{"formula": "InGaZnO4", "sg": "P2/m", "case": "Li on Zn's site next to Si on Ga's site, Ga and Zn ordered in rows, charge +1, spin 1/2, about C1 symmetry, nucleus: O with 2 Ga at 1.86 to 2.08 Å and 2 Zn at 2.04 to 2.05 Å, 2.68 Å from the atom with the most spin", "xc": "PBEsol on HSE06 geometries", "isotropic ¹⁷O hyperfine constant A_iso [MHz]": 1.40, "¹⁷O dipolar hyperfine coupling T (A∥ = a_iso + 2T) [MHz]": -8.56, "¹⁷O NQCC [MHz]": -2.58, "Voronoi spin population of the atom [electrons]": 0.049}
{"formula": "α-quartz SiO2", "sg": "P3_221, No. 154", "case": "point defect Tc_{Si}, charge +2, spin 1/2, about C2 symmetry, nucleus: O with 1 Si at 1.73 Å and 1 Tc at 1.75 Å, 1.75 Å from the atom with the most spin, mean of 2 alike", "xc": "r2SCAN on HSE06 geometries", "¹⁷O NQCC [MHz]": -3.96, "Voronoi spin population of the atom [electrons]": 0.063}